DFT results

With PBEsol, we obtain for SiN2 [Pa-3, no. 205] (remark: without LO-TO splitting) a top zone-centre optical mode of 1023 cm⁻¹.

With HSE06, we obtain for Al2Cu2S2TeSe [Cm] (remark: without LO-TO splitting) a top zone-centre optical mode of 394 cm⁻¹.